DFT results

When CsNa2Au3Bi2 [R-3m, rhombohedral] is calculated with DFT-r2SCAN, the formation energy is -0.4 eV per atom.
When VCo2Zn [Fm-3m, cubic] is calculated with TM, the formation energy is -0.2 eV per atom.
When MgZr2Sn [P4/mmm] is calculated with DFT-PBEsol, the formation energy is -0.4 eV per atom.
We ran DFT-r2SCAN on CsYSSe [R3m, rhombohedral] and found that its formation energy is -2.1 eV per atom.
When MgAg2TiS4 [I-4, tetragonal] is calculated with DFT-PBEsol, the formation energy is -0.8 eV per atom.
When Hg2Be3S5 [R3m] is calculated with PET-OMat-S (machine-learned potential), the formation energy is -0.5 eV per atom.
When CdSnP2 chalcopyrite is calculated with optB88-vdW, the formation energy is -0.1 eV per atom. Measurements on it find a formation enthalpy of -89.8 kJ/mol.
When Ti2CO [R3m, rhombohedral] is calculated with MACE-MPA-0 (machine-learned potential), the formation energy is -1.8 eV per atom.
When TiRhCuSn [F-43m, cubic] is calculated with DFT (LDA), the formation energy is -0.5 eV per atom.
When ScTi2PtN [I4/mcm, tetragonal] is calculated with DFT (LDA), the formation energy is -1.5 eV per atom.
When YSc2In3S6 [C2/m, monoclinic] is calculated with r²SCAN+rVV10, the formation energy is -1.6 eV per atom.
We ran MACE-MPA-0 (machine-learned potential) on LaAu2AgZn2 [P-3m1, trigonal] and found that its formation energy is -0.5 eV per atom.
We ran SevenNet-0 (machine-learned potential) on SrScAgSe3 [Cmcm, orthorhombic] and found that its formation energy is -1.4 eV per atom.
We ran r²SCAN+D4 on α-NaS (remark: doubtful: it includes the strain energy of another functional's geometry) and found that its formation energy is -1.1 eV per atom. Measurements on it find a formation enthalpy of -397 kJ/mol for Na2S2 (298 K).
We ran LAK on CsRbSr2P2 [P4mm] and found that its formation energy is -0.9 eV per atom.
We ran DFT-HSE06 on CdSn [Pm-3m, cubic] (remark: doubtful: it includes the strain energy of another functional's geometry) and found that its formation energy is 0.2 eV per atom.
When Al4SeS3H4 [P1, triclinic] is calculated with rVV10, the formation energy is -0.6 eV per atom.
We ran DFT-HSE06 on BaHfAs2 [P63/mmc] and found that its formation energy is -1.2 eV per atom.
When Rb2KPdCl4F2 [C2/m] is calculated with DFT-HSE06, the formation energy is -1.7 eV per atom.
We ran r²SCAN+rVV10 on Mn3ZnO4 [P-43m, cubic] (remark: not the ground state) and found that its formation energy is -1.8 eV per atom.
We ran PET-OMAD-S (machine-learned potential) on Cd3STe2 [Imm2, orthorhombic] and found that its formation energy is -0.4 eV per atom.
When AgCuMgSiTe4 [I-4] is calculated with DFT-HSE06, the formation energy is -0.4 eV per atom.
We ran DFT-PBEsol on CdZn5S4Se2 [P3m1, trigonal] and found that its formation energy is -0.7 eV per atom.
We ran DFT-PBEsol on BaCaSnO4 [Cmcm, orthorhombic] and found that its formation energy is -2.4 eV per atom.
When Al2Te3 [I41md] is calculated with MS-B86bl, the formation energy is -0.5 eV per atom. In the lab, Al2Te3 (phase not stated) shows a formation enthalpy of -78 kcal/mol, or -0.676 eV/atom (298 K, combustion microbomb calorimetry).
We ran r²SCAN+rVV10 on NaAuBaSe2 [P2/c] (remark: doubtful: it includes the strain energy of another functional's geometry) and found that its formation energy is -1.4 eV per atom.
We ran DFT-PBEsol on Ta2CdC [P6_3/mmc, hexagonal] and found that its formation energy is -0.4 eV per atom.
When MoWSe2Te2 [P-6m2, hexagonal] is calculated with rVV10, the formation energy is -0.3 eV per atom.
When NiInGe [F-43m, cubic] is calculated with DFT-PBEsol, the formation energy is -0.2 eV per atom.
We ran OFR2 on Zr6NiIn2 [P-62m, hexagonal] (remark: doubtful: it includes the strain energy of another functional's geometry) and found that its formation energy is -0.3 eV per atom.
When BaMgW2O8 [I-4m2, tetragonal] is calculated with DFT-r2SCAN, the formation energy is -2.5 eV per atom.
When CaMgS2 [R-3m, rhombohedral] is calculated with PET-OMat-S (machine-learned potential), the formation energy is -1.8 eV per atom.